{"formula": "triclinic Zn2CdAl2Se6", "sg": "#1", "xc": "r²SCAN", "mean electronic relative permittivity": 5.741, "long-wavelength refractive index (mean over directions)": 2.396}
{"formula": "hexagonal WC", "sg": "P-6m2", "case": "+1.5% biaxial strain in the (11-20) plane", "xc": "LDA (VWN)", "density of states within about 0.2 eV of the Fermi level [states/eV per atom]": 0.147}
{"formula": "tetragonal Ge5C", "sg": "#119", "xc": "PET-OMAD-S (machine-learned potential)", "volume [Å³/atom]": 18.7}
{"formula": "tetragonal In2SeBr4", "sg": "#139", "xc": "PBEsol", "lowest optical phonon at the zone centre (negative if imaginary) [cm⁻¹]": 24.68}
{"formula": "triclinic TaTiMo10", "sg": "#2", "xc": "EAM (force field)", "shear modulus (Hill average) [GPa]": 110.2, "Young's modulus (Hill average) [GPa]": 286.2, "highest zone-centre vibration of the computed cell [cm⁻¹]": 296.2, "energy of mixing from TiMo5 and TaMo5 in the C2/m structure [meV/atom]": -2.822, "Poisson's ratio (Hill average)": 0.298, "longitudinal speed of sound in a polycrystal [km/s]": 6.094}
{"formula": "cubic Rb2KRhF6", "sg": "#225", "xc": "rev-vdW-DF2", "calculated smallest direct gap [eV]": 2.146}
{"formula": "tetragonal MgZr2Rh", "sg": "#99", "case": "at p = 1.5 GPa", "xc": "r²SCAN", "remark": "without LO-TO splitting", "highest zone-center phonon [cm-1]": 291}
{"formula": "tetragonal Co2HfGe2", "sg": "#139", "xc": "HSE12s", "volume [Å³/atom]": 14.0}